Calculated properties

crystal  symmetry  system  theory  remark  result
interstitial H atom close to the interface between SiO2 and Si(001) (model no. 2)  -  7.3 Å into the Si from interface 1, bonded to 2 Si at charge +1, bonded to 1 Si at charge -1  HISS  one site in one model; shallow levels aren't counted; its depth differs with its charge  equilibrium trap charge state with E_F at E_v of Si 1 e; stable charge state at the Si CBM -1 e
rutile TiO2 with 2 La for Ti and 1 O vacancy in 8 formula units  -  lowest arrangement found, stress-free, space group P1, the ideal rutile cell's axes a ≤ b  GGA-PBEsol  not checked against measurements; the rutile cell is probably only metastable; the rutile cell is partly reconstructed; undoped rutile TiO2 comes out much too soft; includes local shifts around the defects  average Ti polar off-centering along a 0.040 Å; average polar displacement of Ti along b 0.032 Å; mean polar displacement Δ_Ti along c 0.027 Å; formal-charge ionic polarization 6.1 μC/cm²
amorphous In-Ga-O with In:Ga = 3:1  -  O atom (bonded to 4 In; to 4 In and 1 Ga without the defect; 3.04 Å from the defect) at interstitial H (charge -1; as a hydroxyl; nearest metals Ga at 2.5 Å, Ga at 2.5 Å, In at 2.5 Å, In at 2.6 Å and In at 2.7 Å)  LAK on r2SCAN geometries  such values missed their lab check; a learned potential made the glass; metals trap two of the electrons, and in HSE06 such forms are almost never as stable as charge +1  nuclear quadrupole coupling constant C_Q of ¹⁷O 3.87 MHz
HCN adsorbed on Ir(111)  -  -  rev-vdW-DF2  -  shortest C–Ir bond length between adsorbate and surface 2.03 Å; shortest N–Ir bond length between adsorbate and surface 2.01 Å; d(C–H) in the adsorbate 1.10 Å; d(C–N) in the adsorbate 1.34 Å
BN  F-43m  antiphase boundary with (110) as its boundary plane, offset in-plane from the ideal structure, free-hole density n_h = 10×10²⁰/cm³  r²SCAN  not checked against measurements  planar fault energy 5772 mJ/m²
Ru  P6_3/mmc  Al–Al solute pair (both atoms on Ru lattice sites), d = 5.05 Å vs 5.06 Å on the ideal lattice, 1 host neighbor in common, 96-site cell  r²SCAN  -  change in relaxation volume upon pair formation -0.1 Å³; largest displacement among the host lattice atoms 0.03 Å; partial charge on aluminum from Bader analysis 2.00 e; minimum Al-Ru distance 2.64 Å; off-center displacement of Al 0.00 Å
a-InGaZnO4  -  O atom (of a hydroxyl; neighbours In at 2.15 Å (which has 6 O), In at 2.25 Å (6 O), In at 2.51 Å (6 O); H at 0.991 Å; 0.99 Å from the defect) at interstitial H (charge +1; as a hydroxyl; nearest metals In at 2.5 Å, In at 2.7 Å, Ga at 2.7 Å, Ga at 2.9 Å and In at 3.1 Å)  r2SCAN with a full core hole  such values missed their lab check; a learned potential made the glass  O K-edge onset energy relative to that of the same atom in the defect-free cell 2.20 eV; O K-edge XAS spectral centroid relative to that of the same atom in the absence of the defect 1.08 eV
the reaction SiCl3CH3* → SiCl2CH3* + Cl* on Mo(110)  -  -  harmonic transition-state theory on optB88-vdW//rev-vdW-DF2  the same calculation in rev-vdW-DF2 missed its lab check on barriers; the saddle is mainly another motion than the bond's breaking  lg(k_fwd/s⁻¹) at 200 °C 9.3; lg(k_fwd/s⁻¹) at 300 °C 9.7; lg(k_fwd/s⁻¹) at 400 °C 10.1; common logarithm of the rate constant of the back reaction in s⁻¹ per site, at 300 °C and unit coverages -11.4; base-10 logarithm of the reactive sticking coefficient at 300 °C -0.4
NiAl  Pm-3m  vacancy-mediated migration of Mn, occupying the Al lattice site, associated with a missing Al atom  r²SCAN  this method missed its lab check  activation energy of diffusion at a fixed vacancy concentration 2.13 eV
ionizing collision of an electron with a free WF5 molecule producing WF4 + F⁺ + 2e  -  -  CCSD(T)//ωB97X-D3(BJ)  not checked against measurements  reaction threshold energy from thermochemistry at 0 K 21.87 eV
W_Ga near the a-HfO2/a-InGa3Zn2O8 interface  -  depth in a-InGa3Zn2O8 = 4.0 Å, relative to interface 1  HISS  one site in one model; shallow levels aren't counted; includes a wider rearrangement of the stack  thermodynamically stable charge state with E_F at the valence band maximum of amorphous InGa3Zn2O8 3 e; charge state of lowest formation energy at the conduction band minimum of amorphous InGa3Zn2O8 2 e
monoclinic ZrO2  P21/c  Cl on O's site next to a vacancy of Zr, in its lowest form at each charge  HSE06  not checked against measurements  hydrostatic strain-induced shift in formation energy for charge state q = -1 at ΔV/V = -1.5%, with E_F at the valence band maximum 25 meV; hydrostatic strain-induced shift in formation energy for charge state q = -1 at ΔV/V = +1.5%, with E_F at the valence band maximum -45 meV; ΔE_form (-2% biaxial strain, (001) plane, q = -1, E_F at VBM) 264 meV; ΔE_form (+2% biaxial strain, (001) plane, q = -1, E_F at VBM) -261 meV; ΔE_f (q = -1, E_F = E_VBM) at -1% strain under uniaxial stress along [100] 7 meV; ΔE_f (q = -1, E_F = E_VBM) at +1% strain under uniaxial stress along [100] -22 meV